When dissociation of adsorbed SiFI2 into SiI2* and F* on Si-terminated t-WSi2(112) (tetragonal) is calculated with rev-vdW-DF2, the TS F···Si distance (bond cleavage) is 1.77 Å, the absolute value of the transition-state imaginary frequency, frozen slab is 46 cm^-1, the net adsorbate charge at the transition state from Bader analysis is -0.46 e and the ΔE_ZPE‡ for the forward reaction is -0.02 eV.
We ran r²SCAN+rVV10 on Li and Si co-doped wurtzite AlN (8.33% and 16.7% of cation sites, respectively) (stress-free, one quasi-random Al36Si8Li4N48 cell) and found that its effective coordination number of Al is 3.9, its average bond length of Al is 1.879 Å, its effective coordination number of Si is 3.9, its average bond length of Si is 1.767 Å, its effective coordination number of Li is 3.9 and its average bond length of Li is 1.993 Å.
When a vacancy of Si next to interstitial H in ZrSiO4 (I41/amd) (in its lowest form at each charge) is calculated with DD-r²SCAN (remark: not checked against measurements), the minimum eigenvalue of the elastic dipole tensor P(q = -3), electron chemical potential at the VBM (positive for a defect that expands the host) is 10.6 eV, the middle eigenvalue of the elastic dipole tensor, charge state -3, EF at the valence band maximum (positive for lattice expansion) is 12.3 eV and the highest principal component of the elastic dipole tensor, P_max (charge state -3, Fermi level at the valence band maximum, positive for expansion of the host) is 21.2 eV.
When Pca2₁ Hf₀.₅Zr₀.₅O₂ with 6.25% La on cation sites, compensated by vacancies on 1.56% of O sites ((111) film at +1% biaxial strain, one quasi-random Hf15Zr15La2O63 cell) is calculated with r²SCAN+rVV10, the unit-cell volume per cation site is 34.56 Å3, the mean polar displacement of the anions from their fluorite sites is 0.270 Å and the average in-plane stress (positive = tensile, negative = compressive) is 3.5 GPa.
When gaseous As(O)H2 (name: dihydridooxoarsenic) is calculated with binary-encounter-Bethe (BEB) theory on Hartree-Fock orbitals with an ωB97M-V threshold (remark: not checked against measurements; its ionization threshold is unsure), the electron-impact TICS at 100 eV is 5.28 Å², the electron-impact TICS at 200 eV is 4.19 Å², the electron-impact TICS at 500 eV is 2.46 Å² and the electron-impact TICS at 1000 eV is 1.49 Å².
When an isolated slab with 8 metal-atom layers built from bulk ferroelectric Pca21 ZrO₂ in the (011) orientation (polar axis c, with 1 × (OH⁻ added on the positive face and H⁺ added on the negative face) per 38 Å² cell) is calculated with r²SCAN+rVV10 (remark: not checked against measurements; rough, as the bare film leaves this phase), the H₂O uptake energy of the bare film, normalised to the number of charge pairs placed on its faces (negative if favourable) is -1.074 eV.
We ran r2SCAN on D023 Al₃Zr (r2SCAN structure) and found that its specific Sharvin conductance, (001) plane is 0.292 ×10¹⁵ S/m², its specific Sharvin conductance, (100) plane is 0.432 ×10¹⁵ S/m², its specific Sharvin conductance, (110) plane is 0.430 ×10¹⁵ S/m², its specific Sharvin conductance, (101) plane is 0.430 ×10¹⁵ S/m² and its specific Sharvin conductance, (111) plane is 0.427 ×10¹⁵ S/m².
We ran r²SCAN+rVV10//rev-vdW-DF2 on AlHF* → AlF* + H* on the Al-terminated RuAl(100) surface (remark: the same calculation in rev-vdW-DF2 missed its lab check) and found that its activation energy from the adsorbed reactant is 1.06 eV.
When the reaction CO2* → CO* + O* on Rh(111) precovered with 6.0 O per nm² (1.01 nm² cell) is calculated with optB88-vdW//rev-vdW-DF2 (remark: not checked against measurements), the energy change of the surface reaction, each species adsorbed on its own is -0.01 eV.
When Al/Ta co-substituted rutile TiO₂ (1 Al and 1 Ta per 8 f.u., each replacing one Ti) (lowest arrangement found, stress-free, space group Cm, the ideal rutile cell's axes a ≤ b) is calculated with PBEsol (remark: the same calculation in PBEsol on the r2SCAN+rVV10 structure missed its lab check), the clamped-ion permittivity ε∞,a is 6.40, the high-frequency dielectric constant along b is 6.40 and the optical permittivity ε∞ along c is 7.46.
We ran rev-vdW-DF2 on cyclo[CH2CH2CH2CH2CH] adsorbed on Mo(321) and found that its Bader net charge Q_ads is -0.43 e, its Δφ on adsorption at 1.11 nm² per adsorbate is -0.58 eV and its highest harmonic vibrational frequency of the adsorbate is 3001 cm^-1.
We ran DD-PBE0 on HSE06 geometries on Y_Al in sapphire (Al₂O₃) (charge +1, spin 1/2, about C1 symmetry, nucleus: Al with 5 O at 1.79 to 2.00 Å, 2.34 Å from the atom with the most spin) and found that its integrated spin magnetization in the atom's Voronoi volume is -0.004 electrons.
When the ionizing electron–BH₂(SiH₃) collision in the gas phase that yields the BH₂ cation, a neutral SiH₃ fragment and 2 free electrons is calculated with CCSD(T)//ωB97X-D3(BJ) (remark: not checked against measurements), the thermodynamic threshold energy at 0 K is 11.86 eV.
When the reaction N-Si(SiCl3)Cl2* + NH3 → N-Si(SiCl3)Cl(NH2)* + HCl (co-reactant's ligand exchange; following N-H* + Si2Cl6 → N-Si(SiCl3)Cl2* + HCl; the grafted Si is bonded to one NH of the surface; SiCl3 = trichlorosilyl) on NH₂/NH-terminated β-Si₃N₄(0001) (6.0 NH₂ nm⁻², 6.0 NH nm⁻²) (1.50 nm² cell) is calculated with transition-state theory on rev-vdW-DF2//r²SCAN+rVV10 (remark: r2SCAN+rVV10 missed its lab check on barriers; the products lie above the transition state; the saddle may be that of another motion), the base-10 logarithm of the rate constant (s⁻¹) at 300 °C, with the adsorbed state as the initial state is 8.9 and the base-10 logarithm of the rate constant (s⁻¹) at 400 °C, with the adsorbed state as the initial state is 9.7.
We ran rev-vdW-DF2//r²SCAN+rVV10 on atomic O adsorbed on GaAs(100)-(2×2), ending in As dimers with one H each (coverage 0.78 per nm², reacted: OH (with H from the surface, on As)) (remark: not checked against measurements; other products may be lower) and found that its adsorption energy with surface reaction, referenced to the gas-phase molecule (exothermic negative) is -5.19 eV.
When Zn_C in 4H-SiC (P6₃mc) (4H polytype, hexagonal (h) C site, neutral, 2 unpaired electrons) is calculated with r2SCAN, the on-site force constant of Zn along the softest direction is 15.9 eV/Å², the middle eigenvalue of the on-site force-constant matrix of Zn is 15.9 eV/Å² and the on-site force constant of Zn along the stiffest direction is 23.1 eV/Å².